Task: estimate the PBEsol on HSE06 geometries result for Fe incorporated on the Si sublattice (FeSi) in 4H-SiC (space group P63mc) (4H polytype, charge -2, spin 2, on the hexagonal site of Si, about Cs symmetry, nucleus: Si with 4 C at 1.82 to 1.91 Å, 3.07 Å from the atom with the most spin, mean of 2 alike, the lower in isotropic coupling's size of 2 such) (remark: sensitive to the k-mesh; the isotropic part lacks core polarization).
Answer: isotropic ²⁹Si hyperfine parameter A_iso -3.05 MHz and silicon-29 dipolar hyperfine coupling constant (A∥ − A_iso)/2 -0.49 MHz

Task: estimate the ωB97M-V//ωB97X-D3(BJ) result for the gas-phase dissociation HfCl3(acac)⁻ → HfCl3 + acac⁻ (acac: acetylacetonato) (remark: not checked against measurements).
Answer: fragmentation energy at 0 K 4.54 eV

Task: estimate the HSE06 result for Si on N's site next to a vacancy of N in β-Si3N4 (space group P63/m) (charge -3, spin 1/2, on the N site with 3 Si at a mean 1.74 Å and the N site with 3 Si at a mean 1.74 Å, about C1 symmetry, nucleus: N with 3 Si at 1.71 to 1.86 Å, 1.86 Å from the atom with the most spin).
Answer: atomic p spin population ρ_p (PAW sphere) 0.032 electrons

Task: estimate the PBE0-D3(BJ)//ωB97X-D3(BJ) result for an intermediate of the gas-phase oxidative addition PtCl2(CO) + H2 → PtH2Cl2(CO) (singlet, with both the old and the new bonds) (remark: not checked against measurements).
Answer: H_rel (298 K, separated reactants as zero) -68.1 kJ mol⁻¹

Q: What does r²SCAN+rVV10 give for Sc-doped polar orthorhombic (Pca2_1) Hf0.5Zr0.5O2 with Sc on 6.25% of cation sites, compensating vacancies on 1.56% and uncompensated vacancies on 1.56% of the O sites (stress-free, one quasi-random Hf15Zr15Sc2O62 cell, single domain, axis 1 the long one and 3 along the polarization as counted from fluorite)?
A: The frozen-ion piezoelectric stress coefficient e33 is 0.60 C/m2, the internal-strain contribution to the piezoelectric constant e33 is -2.11 C/m2 and the clamped-ion elastic modulus C33 is 429 GPa.

Q: What does optB88-vdW//rev-vdW-DF2 give for H2* + Cl* → HCl* + H* on Rh(111) (4.0 Cl/nm² precoverage) (1.01 nm² cell) (remark: the same calculation in rev-vdW-DF2 missed its lab check on clean surfaces' barriers; a stray imaginary mode, so a lower structure may lie near; DFT didn't follow the whole path; the clean surface's value is doubtful; it binds differently on the clean surface; the top lies below the separated reactants or products)?
A: The change in transition-state energy from the clean surface, with both energies relative to the gas is -0.64 eV.

Task: estimate the rev-vdW-DF2 result for the reaction cyclo[CH(SiH)CHCHCHCH]* → (Cp)* + SiH* on Si-terminated TaSi2(10-12) (remark: not checked against measurements).
Answer: reaction energy relative to isolated adsorbed species, without coadsorbate interactions 0.11 eV

Task: estimate the ωB97M-V without VV10//ωB97X-D3(BJ) result for gaseous BMe2(OSiMe3) (name: dimethyl(trimethylsiloxy)borane).
Answer: net dipole moment 1.04 D

Q: What does r²SCAN give for nitrogen substituting for oxygen in amorphous InGaZnO4 with a low density of 5.24 g/cm³ (at an O site originally bonded to Ga at 1.83 Å, Zn at 1.98 Å, In at 2.05 Å) (remark: a learned potential made the glass; not checked against measurements, and a related check on crystals missed; a single hole may be bound too weakly; one site in one model; the holes would rather be in the valence band)?
A: The effective two-electron correlation energy (U_eff) is 1.09 eV.

Task: estimate the r²SCAN ΔSCF result for an O atom (of a hydroxyl; neighbours Ga at 1.88 Å (which has 4 O), Ga at 1.99 Å (5 O); H at 0.983 Å; 0.98 Å from the defect) at interstitial H (charge +1; as a hydroxyl; nearest metals Ga at 2.4 Å, Ga at 2.5 Å, Ga at 2.7 Å, Ga at 3.1 Å and Ga at 3.3 Å) in non-crystalline Ga2O3 (remark: a learned potential made the glass; includes a lasting rearrangement of the glass; without the cell's charged background, about 0.2 eV higher per unit of positive charge).
Answer: O 1s chemical shift in binding energy, referenced to the average of all O sites in the defect-free film 1.25 eV

Q: What does r²SCAN give for an N dangling bond (backed by two Al and one Ga) with added H near the interface of SiO2 on the polar faces of Al0.25Ga0.75N (1.0 Å into the Al0.25Ga0.75N from interface 2, the N face, (000-1), of Al0.25Ga0.75N against SiO2) (remark: one site in one model; a lower structure may be missing; not checked against measurements)?
A: The ΔE(passivation) with H2 molecules as the source or sink of atoms, for ε_F at midgap in Al0.25Ga0.75N (negative values exothermic) is -2.25 eV.

Q: What does ωB97M-V//ωB97X-D3(BJ) give for gaseous AlMe2(nPr) (name: dimethyl(propyl)aluminium)?
A: The vertical IP is 9.18 eV and the first adiabatic ionization energy is 8.24 eV.

Q: What does ωB97X-D3(BJ) give for gaseous Hf(tBu)Cl3⁺ (doublet, cation of: (tert-butyl)trichlorohafnium)?
A: The vibrational zero-point energy is 3.349 eV.

Q: What does transition-state theory on optB88-vdW//r²SCAN+rVV10 give for MoF6 adsorbed on a full inhibitor layer of bis(dimethylamino)dimethylsilane (bound by SiMe2(NMe2)2 → SiC4H12N* + C2H6N*; 1.3 per nm²), less one molecule per cell, on W(110) (clean surface) (1.48 nm² cell) (remark: not checked against measurements; with estimated vibrations)?
A: The Arrhenius E_des for intact molecular desorption at 400 °C is 3.20 eV, the log10 of the molecular desorption rate constant in s⁻¹ at 250 °C is -14.3, the log10 of the molecular desorption rate constant in s⁻¹ at 400 °C is -7.4 and the log10 of the molecular desorption rate constant in s⁻¹ at 550 °C is -3.1.

Q: What does DD-r²SCAN give for a nitrogen–gallium divacancy (VN–VGa) in hexagonal GaN (net spin 1 μB at charge -1 and 0 μB at charge -2) (remark: from an extrapolated curve; such barriers missed their lab check, and real ones can be far lower)?
A: The hole capture barrier E_b (classical, CCD, initial charge state q = -2) is 1.24 eV.

Q: What does HSE06 give for Ta on Ge's site in diamond-cubic Ge (space group Fd-3m) (in its lowest form at each charge)?
A: The principal value of the isotropic elastic dipole tensor, P, for q = -1 and E_F = E_VBM (positive = expansive) is 4.6 eV.

Task: estimate the r²SCAN-D4//ωB97X-D3(BJ) result for the gas-phase protolysis WCl5 + HCOOH → W(HCOO)Cl4 + HCl (remark: the same calculation in ωB97M-V missed its lab check on transition metals' reaction enthalpies; strong spin-orbit coupling is left out).
Answer: enthalpy of reaction at 298 K -26.6 kJ mol⁻¹

Task: estimate the r²SCAN+rVV10 result for tetragonal (P42/nmc) ZrO2 with Sr on 3.12% of the cation sites and Mo on 3.12% of the cation sites (stress-free, one quasi-random Zr30SrMoO64 cell).
Answer: CN_eff(Sr) 7.9, mean bond length around Sr 2.427 Å, CN_eff(Zr) 6.6, mean bond length around Zr 2.152 Å, CN_eff(Mo) 4.0 and mean bond length around Mo 1.795 Å

Q: What does r²SCAN+rVV10 give for the etch step *Al + *OH + HF(g) + HF(g) → *Al-F + HF(g) + H2O(g) (HF turning OH into H2O, with a second HF as the proton's relay) on OH-covered amorphous Al2O3 (7.2 nm⁻²) (1.11 nm² cell) (remark: not checked against measurements; one patch of a glass that a learned potential made; the surface is metastable, as it has a lower form)?
A: The ΔE_r from isolated reactants to desorbed products is -0.66 eV, the minimum ΔE_rxn over the sites sampled (separated reactants → separated products) is -0.73 eV, the reaction energy from the separated reactants to the adsorbed products, before desorption is -1.79 eV and the energy required to desorb both product molecules into the gas phase is 1.13 eV.

Task: estimate the ωB97M-V//ωB97X-D3(BJ) result for the reactant complex of the gas-phase insertion SiH2Cl2 + SiH2 → SiH3SiHCl2 (singlet) (remark: not checked against measurements).
Answer: H_rel (298 K, separated reactants as zero) -36.9 kJ mol⁻¹

Q: What does ωB97M-V/SMD//B3LYP-D4 give for the aqueous oxidation of the Ge-Ge bond of GeH(GeH3)(OH)-GeH3 (a cluster model of germanium) by H2O2 (3 further explicit waters, etchant at 1 mol/L, multistep oxidation) (remark: this method missed its lab check; ωB97M-V's barriers for Ge and SiGe are far above those from measured etch rates)?
A: The contribution of the gas-phase electronic energy to Δ‡G at T = 25 °C is 70.8 kJ mol⁻¹, the continuum solvation component of the Gibbs free energy barrier at 25 °C is 26.8 kJ mol⁻¹, the contribution of the zero-point energy change to the free energy of activation at 25 °C is 0.0 kJ mol⁻¹, the thermal enthalpy term ΔH‡_therm of the Gibbs energy of activation at 25 °C is 0.9 kJ mol⁻¹ and the entropy term (-TΔS) of the free energy barrier at 25 °C is 51.7 kJ mol⁻¹.

Task: estimate the ωB97X-D3(BJ) result for the reactant complex of the gas-phase protolysis MoOCl4 + (CH3)2NNH2 → MoO(CH3N(CH3)NH)Cl3 + HCl (singlet).
Answer: hydrogen–chlorine distance for the bond that the reaction forms 2.45 Å and Mayer bond order for the hydrogen–chlorine bond established in the course of the reaction 0.04

Task: estimate the r²SCAN+rVV10 result for the reaction Si-O + H2 → Si-H + H-O of one molecule with one Si-O bond in amorphous organosilicate dielectric (SiCOH) averaging 0.33 methyl groups per silicon atom (simulated as Si30C10O55H30) (at one 1.61 Å bond picked as typical, with the attacked Si bonded to 4 O, and the leaving O to 2 Si at an angle of 142° to the bond, at the transition state) (remark: the glass is a bond-switching model).
Answer: Bader charge on the attacked Si atom 3.21 e, QTAIM charge of the leaving O atom -1.54 e, Bader charge on the attacking H atom of the molecule -0.62 e and QTAIM charge of the transferred H atom 0.56 e

Task: estimate the r²SCAN result for Ta (space group Im-3m) (in tension along [211], other stresses relaxed).
Answer: spacing of the Ta-Ta neighbours stretched most by the load at 0% strain in tension 2.860 Å, spacing of the Ta-Ta neighbours stretched most by the load at 1% strain in tension 2.882 Å, spacing of the Ta-Ta neighbours stretched most by the load at 2.5% strain in tension 2.915 Å, spacing of the Ta-Ta neighbours stretched most by the load at 5% strain in tension 2.972 Å, spacing of the Ta-Ta neighbours stretched most by the load at 7.5% strain in tension 3.029 Å and spacing of the Ta-Ta neighbours stretched most by the load at 8.8% strain in tension 3.060 Å

Task: estimate the HSE06 result for a V_O defect in the Pt(111)–m-HfO2(010)–Pt(111) sandwich (2.1 Å from the electrode's outer plane at interface 2, at a site bonded to 3 Hf + 1 Pt, 9.4×10¹³ per cm²) (remark: one site in one model; run without spin; only its sign was checked against measurements).
Answer: ΔΦ_B,n (> 0 when the effective work function increases) -0.36 eV

Task: estimate the r²SCAN (VASP) result for Cu on Sc's site at the antiphase boundary on (111) in Al3Sc (space group Pm-3m) (with a shift of 1/2[1-10]) (remark: not checked against measurements; the reference site may not be converged; a lower structure may be missing).
Answer: E_seg at the site nearest the fault plane, negative for binding -0.705 eV and change in the fault energy per 1% of sites (of the Sc sites, estimated for a dilute random solution) -8.9 mJ/m²

Task: estimate the RPBE//rev-vdW-DF2 result for the reaction AlBr* + H* → Al* + HBr* on Mo(321) (remark: only an estimate, as no saddle converged).
Answer: activation energy relative to the separately adsorbed reactants 2.35 eV

Q: What does scalar-relativistic PBE0 give for an isolated neutral S–Ta atom pair (lowest electronic state found, relative to the separate atoms) (remark: not checked against measurements)?
A: The energy relative to the separated atoms at R = 0.6 Å is 876.3 eV, the energy relative to the separated atoms at R = 0.7 Å is 515.8 eV and the energy relative to the separated atoms at R = 0.8 Å is 317.5 eV.

Q: What does LC-ωPBE-D3(BJ)/SMD//B3LYP-D4 with no outer waters give for the aqueous conversion of [MoO3F(H2O)]⁻ (distorted trigonal bipyramidal, singlet) to [MoO2F(OH)2]⁻ (square pyramidal, singlet) (balanced by liquid water) (remark: not checked against measurements)?
A: The Gibbs energy change under standard-state conditions at 25 °C is 4.5 kJ mol⁻¹.

Q: What does HSE06 ΔSCF give for an O atom (bonded to 2 Si at 1.62 to 1.64 Å with an angle of 141°; 3.0 Å into the amorphous SiO2 from the Si/SiO2 interface at the channel's lower face) in a stack of La-doped HfO2/SiO2 on Si(001) (remark: atoms' shifts narrowly missed their lab check; one small model of the interface)?
A: The O 1s CLS (ref. mean BE inside a-SiO2 on the upper channel surface) is -0.05 eV.

Q: What does ωB97M(2)//PBE0-D3(BJ) give for the gas-phase reaction ZnCl(OMe) → ZnHCl + HCHO (remark: not checked against measurements)?
A: The enthalpy of activation at 298 K (one step) is 159.1 kJ mol⁻¹.

Task: estimate the r²SCAN+rVV10//rev-vdW-DF2 result for the reaction CH* → C* + H* on Si-terminated MnP-type RhSi(011) (axes b < a < c) (remark: the same calculation in rev-vdW-DF2 missed its lab check).
Answer: activation energy from the adsorbed reactant 1.54 eV